First-principles data

## gaseous Cu(hfac)2, name: bis(hexafluoroacetylacetonato)copper
ωB97M-V//ωB97X-D3(BJ) results
remark: not checked against measurements; a ground state's spin is unsure
adiabatic ionization energy: 9.52 eV

## gaseous V(OH)(OEt)2, name: diethoxo(hydroxo)vanadium
ωB97M-V//ωB97X-D3(BJ) results
remark: not checked against measurements
adiabatic ionization energy: 6.91 eV

## gaseous YCl(NMe2), name: chloro(dimethylamido)yttrium
ωB97M-V//ωB97X-D3(BJ) results
remark: not checked against measurements
adiabatic ionization energy: 5.68 eV

## gaseous P(NEtMe)2, name: bis(ethylmethylamido)phosphorus
ωB97M-V//ωB97X-D3(BJ) results
remark: not checked against measurements
adiabatic ionization energy: 5.28 eV